Simulation summary

- tetragonal ordered Mg0.25Cd0.5Zn0.25Se (No. 82), Li substitutional on Zn (LiZn): DD-RSH-CAM (+/-) CTL above the VBM 0.65 eV, (+/-) CTL below the CBM 2.20 eV
- tetragonal ordered AlSb0.5As0.5 (No. 115), As vacancy (VAs): HSE06 (+/-) CTL above the VBM 0.76 eV, (+/-) CTL below the CBM 0.62 eV
- Zn4Se3S (R3m), S on Zn's site, site 3a at 0 0 0: HSE06 (+/0) CTL above the VBM 0.31 eV, (+/0) CTL below the CBM 2.16 eV, (0/2-) CTL above the VBM 1.48 eV, (0/2-) CTL below the CBM 1.00 eV
- Al6Ge5 (R-3c), Al vacancy: r²SCAN with HSE06 band edges (0/-) CTL above the VBM 0.00 eV, (0/-) CTL below the CBM 0.82 eV
- tetragonal Be1 C1 N2 (No. 119), Be vacancy (VBe): HSE06 (remark: further charges may be stable) (-/2-) CTL above the VBM 1.65 eV, (-/2-) CTL below the CBM 3.36 eV
- benitoite-type BaSi4O9, Ba vacancy (VBa): HSE06 (-/2-) CTL above the VBM 0.97 eV, (-/2-) CTL below the CBM 5.22 eV
- rhombohedral Cd1 In4 P4 Se1 (No. 160), P vacancy (VP), site 3a at 0 0 0.05: HSE06 (remark: further charges may be stable) (3+/+) CTL above the VBM 0.37 eV, (3+/+) CTL below the CBM 0.88 eV, (+/-) CTL above the VBM 1.17 eV, (+/-) CTL below the CBM 0.08 eV
- Mg3ZnO4 (P4/mmm), interstitial Zn: r²SCAN with HSE06 band edges (remark: further charges may be stable) (2+/+) CTL above the VBM 3.72 eV, (2+/+) CTL below the CBM 0.80 eV, (+/0) CTL above the VBM 4.00 eV, (+/0) CTL below the CBM 0.53 eV